Calculated properties

L10 NiFe(110) (P4/mmm), film thickness 3.5 Å / PW91 (remark: doubtful: it includes the strain energy of another functional's geometry) / E_surf 2.3 J/m^2
CdInAlO4 (R3m), (11-20) surface, 6.6 Å film / DFT (PBE) (remark: doubtful: it includes the strain energy of another functional's geometry) / E_surf 0.9 J/m^2
Al4CuPt(100) (I422), film thickness 12.2 Å / DFT (PBE) (remark: doubtful: it includes the strain energy of another functional's geometry) / E_surf 1.5 J/m^2
cubic strontium fluoride(311), film thickness 10.6 Å / DFT (PBE) / E_surf 0.8 J/m^2 [lab value: SrF2 (fluorite, Fm-3m): surface energy 0.26 J/m² (controlled cleavage)]
ZnMgHF3(110) (Cmcm), film thickness 13.5 Å / PET-MAD-S 1.6 (machine-learned potential) / E_surf 0.7 J/m^2
scheelite hafnium germanate(001), film thickness 5.3 Å / revPBE (remark: doubtful: it includes the strain energy of another functional's geometry) / E_surf 0.8 J/m^2
Fe (Fm-3m), (111) surface, 3.9 Å film / PET-OMat-S (machine-learned potential) / E_surf 2.6 J/m^2 [lab value: Fe (phase not stated): mean surface energy 1.95 J/m² (crystal-vapour)]
anatase hafnium oxide(001), film thickness 10.6 Å / SevenNet-0 (machine-learned potential) / E_surf 1.3 J/m^2
InYN2(100) (P4/nmm), film thickness 6.9 Å / DFT (PBEsol) (remark: doubtful: it includes the strain energy of another functional's geometry) / E_surf 1.9 J/m^2
hcp Co (P63/mmc), (0001) surface, 14.1 Å film / DFT (PBEsol) (remark: doubtful: it includes the strain energy of another functional's geometry) / E_surf 2.5 J/m^2 [lab value: Co (β (HCP), P63/mmc): mean surface energy 2.1 J/m²]
zinc germanium nitride(11-20) (P3m1), film thickness 6.4 Å / DFT (PBEsol) (remark: doubtful: it includes the strain energy of another functional's geometry) / E_surf 1.2 J/m^2
indium sulfide(0001) (R-3c), film thickness 11.7 Å / DFT (PBE) (remark: doubtful: it includes the strain energy of another functional's geometry) / E_surf 0.1 J/m^2
LiC6(10-10) (P6/mmm), film thickness 11.2 Å / DFT (PBE) / E_surf 3.7 J/m^2
copper(110), film thickness 7.6 Å / rSCAN (remark: doubtful: it includes the strain energy of another functional's geometry) / E_surf 1.8 J/m^2 [lab value: Cu (Fm-3m): mean surface energy 1.78 J/m²]
LiPS3(110) (C2/m), film thickness 16.9 Å / vdW-DF2 (remark: doubtful: it includes the strain energy of another functional's geometry) / E_surf 0.2 J/m^2
gallium phosphide(110), film thickness 5.8 Å / DFT (PBE) / E_surf 0.8 J/m^2 [lab value: surface energy 1.9 J/m² (zinc-blende, (110) face)]